First-principles data

formula  space group  method  volume [Å³ per atom]
tetragonal Ag2CuAl  I-4m2  DFT (PBE)  16